First-principles data

Q: What does optB88-vdW give for I on the Te site (site 1 of 2) in Y₆ZnTe₃S₂ (space group C2/m) (1 out of 9) (remark: doubtful: it includes the strain energy of another functional's geometry)?
A: The substitution energy is 0.74 eV.

Task: estimate the r2SCAN meta-GGA result for Zr on the Gd site in GdH₂O₂Cl (space group P2₁/m) (1 out of 4).
Answer: substitution energy 2.37 eV

Q: What does HSE06 hybrid DFT give for In substituting for Sn in stannite Cu2HgSnSe4 (space group I-42m) (1 in 5) (remark: doubtful: it includes the strain energy of another functional's geometry)?
A: The substitution energy is -0.06 eV.

Q: What does optB88-vdW give for Cd substituting for In (site 2 of 2) in In3Ga2AlAs6 (space group P2) (1 in 6) (remark: doubtful: it includes the strain energy of another functional's geometry)?
A: The substitution energy is 0.79 eV.

Q: What does MS-PBEl give for S on the O site (site 2 of 10) in TaNb₃O₁₀ (space group P1) (1 out of 20) (remark: doubtful: it includes the strain energy of another functional's geometry)?
A: The substitution energy is 4.06 eV.

Q: What does HSE06 hybrid DFT give for Cd on the Au site in MgScPtAu (space group F4̄3m) (1 out of 16)?
A: The substitution energy is 0.89 eV.

Q: What does r2SCAN meta-GGA give for Ga on the Ge site (5-fold site) in La₃Pd₄Ge₄ (space group C2/m) (1 out of 12)?
A: The substitution energy is 0.08 eV.

Task: estimate the MACE-MPA-0 (machine-learned potential) result for S on the C site (site 2 of 5) in SiC (space group P3m1) (1 out of 20) (remark: doubtful: the cell, or its vacuum, may be too small for this result).
Answer: substitution energy 1.92 eV

Q: What does PET-OMat-S (machine-learned potential) give for Se on the S site (site 3 of 3) in Ag₂SiS₃ (space group P2₁/c) (1 out of 12)?
A: The substitution energy is 0.22 eV.

Q: What does SevenNet-l3i5 (machine-learned potential) give for Cd on the In site (site 2 of 2) in Mg₁₂PtIn₃ (space group P4/mmm) (1 out of 6)?
A: The substitution energy is 0.07 eV.

Task: estimate the DFT-LDA result for Si on the Ge site (site 3 of 5) in SnGe₁₁ (space group P31m) (1 out of 66) (remark: doubtful: it includes the strain energy of another functional's geometry).
Answer: substitution energy 0.12 eV

Q: What does PET-OMat-S (machine-learned potential) give for As substituting for Ge (next to 1 C) in Ge5Si9C2 (space group Pmm2) (1 in 20)?
A: The substitution energy is 0.35 eV.

Q: What does optPBE-vdW give for vanadium on the Co site in B2 CoFe (1 out of 16) (remark: doubtful: it includes the strain energy of another functional's geometry)?
A: The substitution energy is 0.05 eV.

Task: estimate the SOGGA result for Ga substituting for B in YRh2NiB (space group P2/m) (1 in 6) (remark: doubtful: it includes the strain energy of another functional's geometry).
Answer: substitution energy 2.31 eV

Q: What does HSE06 hybrid DFT give for Bi on the Rh site in CsCl-type RhIn (space group Pm3̄m) (1 out of 16)?
A: The substitution energy is 4.56 eV.

Task: estimate the r2SCAN+rVV10 result for Ni on the Cu site in Sr₂Pt₄CuAl₃ (space group P4̄m2) (1 out of 4) (remark: doubtful: it includes the strain energy of another functional's geometry).
Answer: substitution energy 0.36 eV